According to DD-PBE0 on HSE06 geometries, S on C's site in C [Fd-3m] (charge +1, spin 1/2, about C3v symmetry, nucleus: C with 4 C at 1.53 to 1.54 Å, 3.82 Å from the atom with the most spin, mean of 3 alike) has an isotropic HFCC for ¹³C of 16.2 MHz, a dipolar part of the ¹³C hyperfine interaction, (A∥ − A_iso)/2 of 1.27 MHz and a N↑ − N↓ in the atom's Voronoi cell of 0.011 electrons.